m-ZrO₂(1̄11) fluorinated to 18.0 F per nm², reaction ZrH3* + F* + SiH4(g) → ZrH4* + SiH3F(g) at a top Zr atom (originally bonded to 6 F; already out on the surface, 6.4 Å from its lattice site), in a rebuilt form of the surface, 1.33 nm² cell by ωB97M-V//r2SCAN+rVV10 (remark: not checked against measurements; includes a rearrangement of the surface; the surface has many rebuilt forms, and lower ones may exist; the surface is metastable, as it has a lower form) => reaction energy for uptake of the ligand 0.88 eV
5-fold site of α-AlF₃(011̄2), reaction Al* + F* + CF3COOH(g) → Al(CF3COO)* + HF(g) at a top Al atom (originally bonded to 5 F), 1.92 nm² cell by rev-vdW-DF2//r2SCAN+rVV10 (remark: not checked against measurements) => reaction energy for uptake of the ligand -0.91 eV
ZnF₂(110) facet, reaction Zn(tfac)* + F* + Htfac(g) → Zn(tfac)2* + HF(g) (tfac = trifluoroacetylacetonate) at a top Zn atom (originally bonded to 5 F), 1.65 nm² cell by RPBE//r2SCAN+rVV10 (remark: not checked against measurements; a state may be metastable) => reaction energy for uptake of the ligand 2.03 eV
adsorbate-free Cu₂O(111), reaction CuCl(PMe3)* + PMe3(g) → CuCl(PMe3)2* at a top Cu atom (originally bonded to 1 O), 1.24 nm² cell by RPBE//r2SCAN+rVV10 (remark: not checked against measurements; a state may be metastable; its electronic state is in doubt) => reaction energy for uptake of the ligand 0.20 eV